First-principles data

Within DFT-r2SCAN, a missing oxygen atom with 2 added hydrogen atoms near the interface of HfO2/SiO2 on Si0.75Ge0.25(001) strained to the lattice of Si (1.3 Å into the amorphous SiO2 from interface 1, the upper (001) face of Si0.75Ge0.25 against SiO2) (remark: one site in one model; one charge is only metastable; the passivant doesn't stay bonded at the defect; its depth differs with its charge; the same calculation in HSE06 missed its lab check) is found to have an ε(+2/+1) − E_VBM, Si0.75Ge0.25 of 0.75 eV and an ε(+1/0) − E_VBM, Si0.75Ge0.25 of -3.46 eV.